1. TiN in Fm-3m, open step along [11-2] on the Ti-ended (111) surface, unreconstructed, one layer high, from the vicinal (7 11 9) surface with terraces 13.4 Å wide, lowest-energy edge termination in PBEsol at midway chemical potentials, whose least coordinated atom is Ti with 3 neighbours, with 1 more N atom per period than the crystal and its terraces would have: DFT (PBEsol) lowering of the step energy by relaxation (per period) 630 meV, number of missing neighbours per period (within 2.53 Å, beyond the terraces') 0.00, step period 5.16 Å, step height 2.43 Å